Calculated properties

r2SCAN run on Sr2Pt4Si3 (I-4m2) (remark: doubtful: the k-mesh, or the interpolation on it, may be too coarse) finished: reflectance at 589 nm = 48.29 %, refractive index at 589 nm = 2.550, extinction coefficient at 589 nm = 2.669
r2SCAN+rVV10 run on MnNiS2 (P-4m2) finished: reflectance at 589 nm = 41.93 %, refractive index at 589 nm = 2.522, extinction coefficient at 589 nm = 2.229, refractive index at 193 nm = 1.930, extinction coefficient at 193 nm = 1.597